RbAu$_{3}$Sn$_{4}$ intermetallic [#123]; the Boltzmann equation for a metal (on r2SCAN's electron-phonon coupling, with PBEsol's spin-orbit correction); electron mean free path λ at 300 K (r2SCAN, with any SOC correction): 5.5 nm; ρ$_{ph}$(300 K) from r2SCAN with any SOC correction: 33.78 micro-ohm cm; r2SCAN resistivity of a square wire of width 8 nm at 300 K, including any spin-orbit correction: 44.2 micro-ohm cm; electron transport relaxation time τ$_{tr}$ at 300 K (Drude model, r2SCAN, incl. any SOC correction): 6.2 fs; maximum-to-minimum directional resistivity ratio: 3.18; electron-phonon resistivity at 300 K along the direction of highest conductivity: 26.06 micro-ohm cm